Formula & System & Method & Remark & Ga 1s binding energy shift without final-state effects, relative to the Ga average in the defect-free film [eV] & ΔEB(Ga 1s, initial state) with respect to the same site in the defect-free cell [eV] \\
\hline
amorphous indium gallium zinc oxide with an atomic ratio of In:Ga:Zn = 4:1:1 & Ga atom (bonded to 4 O; 2.85 Å from the defect) at an O vacancy holding one H (charge -1; as H on metal; the missing O was bonded to 1 In and 2 Ga; nearest metals Zn at 1.7 Å, In at 1.8 Å, In at 2.3 Å, In at 2.4 Å and Ga at 3.5 Å) & r2SCAN & not checked against measurements; a learned potential made the glass; metals trap two of the electrons, and in HSE06 such forms are almost never as stable as charge +1; without the cell's charged background, about 0.2 eV higher per unit of positive charge; with the core hole its sign may differ & -0.14 & -0.20 \\
amorphous InGaZnO4 of low density (5.24 g/cm³) & Ga atom (bonded to 4 O; 3.58 Å from the defect) at interstitial H (charge -1; as a hydroxyl; nearest metals Zn at 2.7 Å, In at 2.7 Å, Ga at 3.0 Å, Ga at 3.1 Å and In at 3.2 Å) & r2SCAN & not checked against measurements; a learned potential made the glass; metals trap two of the electrons, and in HSE06 such forms are almost never as stable as charge +1; includes a lasting rearrangement of the glass; without the cell's charged background, about 0.2 eV higher per unit of positive charge; with the core hole its sign may differ & -0.11 & -0.03 \\